Al₀.₂₅Ga₀.₇₅N(0001)–Al₂O₃ interface structure, Ga atom (bonded to 4 N at 1.92 to 1.97 Å; 3.7 Å from the defect's centre; 4.1 Å into the Al0.25Ga0.75N from the interface at the N face (000-1) of Al0.25Ga0.75N) at interstitial H (charge -1; 4.8 Å into the Al0.25Ga0.75N from the interface at the N face (000-1) of Al0.25Ga0.75N) in a stack / r2SCAN ΔSCF on HSE06 geometries (remark: atoms' shifts narrowly missed their lab check; one small model of the interface; the glass has partly ordered) / core-level Ga 2p binding-energy shift (relative to the mean line inside the Al0.25Ga0.75N without the defect) -0.40 eV